Calculated properties

r2SCAN+rVV10 gives an initially bare In$_2$O$_3$(111) slab in the bixbyite structure with 5.1 O/nm² removed and 2 F added in place of each (1.78 nm² supercell) (remark: a rebuilt layer, which a real surface needn't reach) a ⟨q$_{Bader}$⟩ before modification, surface In sites taking up 1 added F of 1.93 e, a ⟨q$_{Bader}$⟩ after modification, surface In coordinated by 1 added F of 1.97 e, an initial mean bond distance to back-bonded O neighbors, intact bonds, for surface In that takes up 1 added F of 2.200 Å and a post-modification average In–O back-bond distance (unbroken bonds) at surface In sites with 1 added F of 2.165 Å.
scalar-relativistic r2SCAN gives a pair of neutral Cl and Os atoms in vacuum (unrestricted formalism, lowest electronic state obtained) a net number of unpaired electrons at 1.3 Å of 1, a net number of unpaired electrons at 1.4 Å of 1, a net number of unpaired electrons at 1.5 Å of 3, a net number of unpaired electrons at 1.6 Å of 3, a net number of unpaired electrons at 1.8 Å of 3 and a net number of unpaired electrons at 2 Å of 3.
rev-vdW-DF2 gives the step RhCl* + H* → Rh* + HCl* on the Al/Rh-terminated RhAl(110) surface a Rh-Cl bond length in the transition state (breaking bond) of 4.31 Å, a transition-state Cl–H distance for the bond being formed of 1.31 Å, a ν‡ (magnitude of the imaginary frequency, fixed slab) of 32 1/cm, a total net Bader charge of the adsorbed species in the TS geometry of -1.04 e and a zero-point energy correction to the forward activation energy of 0.02 eV.
ωB97M-V//ωB97X-D3(BJ) predicts that loss of H⁺ from gas-phase Ge$_2$H$_4$⁺ leaving neutral GeH$_2$GeH (parent molecule: digermene) (remark: not checked against measurements; unsure, as CCSD(T) disagrees) has a dissociation energy (T = 0 K) of 8.42 eV.